BaScAuTe3 (Cmcm), (110) surface, 8.3 Å film / BEEF-vdW / theoretical band-gap energy: 0.98 eV
RhCoNiAl3 (P3m1), (11-20) surface, 4.1 Å film / hybrid DFT (HSE06) / theoretical band-gap energy: 0.00 eV
monoclinic HfTeSe$_4$ (C2/m), two-dimensional (2D) nanosheet, 3 layers / rVV10 / theoretical band-gap energy: 0.70 eV
tetragonal Rb$_4$OBr$_2$(100) surface (I4/mmm), 8.1 Å film / optPBE-vdW (remark: doubtful: the gap is so narrow that the bands may be crossed or inverted) / theoretical band-gap energy: 0.05 eV
monoclinic BaO$_4$ (barium oxide) (C2/c), (100) face, 4.9 Å film / hybrid DFT (HSE06) / theoretical band-gap energy: 0.95 eV
trigonal RbTlZn$_2$Sb$_2$ (rubidium thallium zinc antimonide) (P$\bar{3}$m1), (11$\bar{2}$0) face, 6.8 Å film / DFT (LDA) / theoretical band-gap energy: 0.44 eV
La6GaSn2 (P-62m), (10-10) surface, 21.2 Å film / HSEsol / theoretical band-gap energy: 0.00 eV
orthorhombic intermetallic MnFePt$_6$Ni (Fmm2) / PBEsol+DMFT / theoretical band-gap energy: 0.00 eV
intermetallic CaPd$_2$Sn, slab cut parallel to the (001) plane, about 11 Å thick (on the ordered crystal's own axes) / DFT-PBEsol / theoretical band-gap energy: 0.00 eV
Pt4MgGa5 (Cm) / HSE12s+SOC / theoretical band-gap energy: 0.00 eV
monoclinic Sc$_2$MnFeCGe$_2$(010) surface (Cm), 7.3 Å film / DFT (r2SCAN) / theoretical band-gap energy: 0.00 eV
In$_2$Ga$_2$P$_3$As, slab cut parallel to the (11$\bar{2}$0) plane, about 10 Å thick (on the ordered crystal's own axes) / hybrid DFT (HSE06) / theoretical band-gap energy: 2.01 eV
orthorhombic SrNiS$_2$O (Cmcm) / hybrid DFT (HSE06) / theoretical band-gap energy: 0.00 eV
LiBC (P63/mmc), (11-20) surface, 8.2 Å film / DFT-PBEsol / theoretical band-gap energy: 1.20 eV
Li2UBr6 (P-31c), nanosheet, N = 2 layers / rVV10 (remark: not the ground state; doubtful) / theoretical band-gap energy: 0.49 eV
intermetallic Pt$_4$NiCu$_5$, slab cut parallel to the (100) plane, about 13 Å thick (on the ordered crystal's own axes) / BLYP / theoretical band-gap energy: 0.00 eV
tetragonal Sc$_4$SiPS$_2$(100) surface (I$\bar{4}$m2), 5.2 Å film / hybrid DFT (HSE06) / theoretical band-gap energy: 0.00 eV
tetragonal NaBeP (sodium beryllium phosphide) (P4/nmm) / sX-LDA / theoretical band-gap energy: 1.80 eV
orthorhombic Co$_2$Te$_2$ClBr (Pmm2), two-dimensional (2D) nanosheet, 1 layer / HISS / theoretical band-gap energy: 0.00 eV
monoclinic LiAuS$_2$ (lithium gold sulfide) (C2/m), (100) face, 10.1 Å film / MS0 / theoretical band-gap energy: 1.04 eV
CaAl2Te4 (P4/nbm), (100) surface, 8.0 Å film / hybrid DFT (HSE06) / theoretical band-gap energy: 2.76 eV
double perovskite Cs$_2$AgAuCl$_6$(100) surface (I4/mmm), 3.6 Å film / DFT-PBEsol / theoretical band-gap energy: 1.29 eV
hexagonal BaCrS$_3$ (barium chromium sulfide) (P6$_3$/mmc), (10$\bar{1}$0) face, 22.8 Å film / hybrid DFT (HSE06) / theoretical band-gap energy: 0.00 eV
SrLaAuSTe2 (Cmcm), (010) surface, 14.4 Å film / HISS+SOC / theoretical band-gap energy: 1.42 eV